Calculated properties

K2Cu2MnCl6 (space group C2/m); r²SCAN+U+rVV10; shortest Cu–Cl bond length: 2.21 angstrom; shortest Mn–Cl bond length: 2.52 angstrom; shortest K–Cl bond length: 3.09 angstrom
potassium heptafluoroniobate(V) (K2NbF7) (space group P21/c, #14); r2SCAN meta-GGA; shortest Nb–F bond length: 1.94 angstrom; shortest K–F bond length: 2.63 angstrom
V2IrSi (space group Immm); r2SCAN meta-GGA; shortest Ir–Si bond length: 2.51 angstrom; distance between nearest vanadium atoms: 2.51 angstrom
La2PdPt4Ga3 intermetallic (space group P-4m2, #115); r2SCAN meta-GGA; shortest Pt–Ga bond length: 2.49 angstrom; shortest Pd–Pt bond length: 2.69 angstrom; shortest La–Pt bond length: 3.10 angstrom
C13H13AgN4O4S (space group P-1); r²SCAN+rVV10; shortest C–S bond length: 1.77 angstrom; shortest Ag–N bond length: 2.26 angstrom
SrMg4AgZn2 (space group R-3m); r2SCAN meta-GGA; shortest Mg–Ag bond length: 2.65 angstrom; shortest Mg–Zn bond length: 2.72 angstrom; shortest Sr–Mg bond length: 3.50 angstrom
La2Ir3Si5 (lanthanum iridium silicide) (space group Ibam, #72); r2SCAN meta-GGA; shortest Ir–Si bond length: 2.41 angstrom; shortest La–Si bond length: 3.04 angstrom
Y3Sc3ReTe2 (space group P-62m); r2SCAN meta-GGA; shortest Sc–Re bond length: 2.73 angstrom; shortest Y–Re bond length: 3.10 angstrom; shortest Sc–Te bond length: 3.16 angstrom
RaLa2ZnO5 (radium lanthanum zinc oxide) (space group I4/mcm, #140); r2SCAN meta-GGA; shortest Zn–O bond length: 1.97 angstrom; shortest La–O bond length: 2.36 angstrom; shortest Ra–O bond length: 2.92 angstrom
Mn3O4F2 (space group P1, #1); r²SCAN+U; shortest Mn–O bond length: 1.79 angstrom; shortest Mn–F bond length: 1.91 angstrom
ordered V3W0.5Mo0.5 (space group P4/mmm, #123); r2SCAN meta-GGA; shortest V–Mo bond length: 2.62 angstrom; distance between nearest vanadium atoms: 2.62 angstrom; shortest V–W bond length: 2.63 angstrom
PtScF7 (platinum scandium fluoride) (space group P21/c, #14); r2SCAN meta-GGA; shortest Pt–F bond length: 1.92 angstrom; shortest Sc–F bond length: 2.01 angstrom
K2CePa2Se6 (potassium cerium protactinium selenide) (space group C2/m, #12); r²SCAN+rVV10; shortest Pa–Se bond length: 2.90 angstrom; shortest Ce–Se bond length: 2.99 angstrom; shortest K–Se bond length: 3.29 angstrom
SnTeS4 (space group P2/m, #10); r²SCAN+rVV10; shortest Sn–S bond length: 2.58 angstrom; shortest Te–S bond length: 2.67 angstrom
Co3Sn7 intermetallic (space group Im-3m, #229); r2SCAN meta-GGA; shortest Co–Sn bond length: 2.69 angstrom
WRu3 intermetallic (space group P-6m2, #187); r2SCAN meta-GGA; distance between nearest ruthenium atoms: 2.65 angstrom; shortest W–Ru bond length: 2.73 angstrom